Computed values

According to r2SCAN meta-GGA, CoLa2MgC [P4/mmm] has a volume per atom of 21.9 Å³/atom.
At the r2SCAN-L level, AlSiO3 [P-31m] (biaxial ε∥ = +0.5%, (0001) plane) shows a reciprocal of the direction-averaged inverse hole effective mass of 0.915 m_0, an elastic strain energy of 0.489 meV/atom and an average of the two in-plane principal stresses (tension taken as positive) of 2.141 GPa.
At the DFT (PBEsol) level, Ba2RuCdN [P4/mmm] shows a volume per atom of 24.9 Å³/atom.
At the HSE06 hybrid DFT level, CdZrMg [P4/nmm] shows a volume per atom of 21.9 Å³/atom.